Calculated properties

MoIr3 in P63/mmc, (10-10) surface, 4.7 Å film; PBEsol; workfunction: 5.0 eV
Rh4PtGa5 in P4/mmm, (110) surface, 8.3 Å film; LDA; workfunction: 5.0 eV
Sr₂Ag₂Ga (010) surface in C2/c, No. 15, d_slab = 12.1 Å; HSE06; workfunction: 2.9 eV
La₂BiTe (001) surface in I4₁/amd, No. 141, d_slab = 9.7 Å; r2SCAN+SOC (remark: doubtful); workfunction: 3.0 eV
InGa₃AsSb₃ (010) surface in Cm, No. 8, d_slab = 5.5 Å; r²SCAN (remark: doubtful); workfunction: 4.5 eV
Fe₆SiGe₂ (101̄0) surface in P6̄2m, No. 189, d_slab = 11.2 Å; r²SCAN; workfunction: 4.6 eV
Ti₂VC (112̄0) surface in P6₃/mmc, No. 194, d_slab = 7.3 Å; vdW-DF3-opt2; workfunction: 3.6 eV
HfTi2C in Cmmm, (100) surface, 9.2 Å film; PBEsol; workfunction: 4.1 eV
La2H5 in I41/amd, (110) surface, 9.7 Å film; PBEsol; workfunction: 1.8 eV
NaO₃ (010) surface in Imm2, No. 44, d_slab = 16.2 Å; PBEsol; workfunction: 5.4 eV
TiVSn₂S₈ in P2/m, No. 10, nanosheet, 1 monolayer; r2SCAN+D3(BJ) (remark: doubtful: the cells may differ in a second way, such as a distortion that only some of them made, so their differences needn't come from the stated change); workfunction: 6.4 eV
Zr₂TiNbN₄ (112̄0) surface in P6̄m2, No. 187, d_slab = 7.6 Å; PBEsol; workfunction: 3.8 eV
TaWSi₄ (110) surface in P4/mmm, No. 123, d_slab = 6.8 Å; LDA; workfunction: 4.7 eV
PrZnSbO (101) surface in P4/nmm, No. 129, d_slab = 7.5 Å; PBEsol; workfunction: 3.9 eV
Pt3Cu in P4/mmm, (110) surface, 5.8 Å film; r²SCAN; workfunction: 5.4 eV
NiAuSn₄ (001) surface in P2₁/c, No. 14, d_slab = 13.2 Å; r2SCAN+rVV10; workfunction: 4.5 eV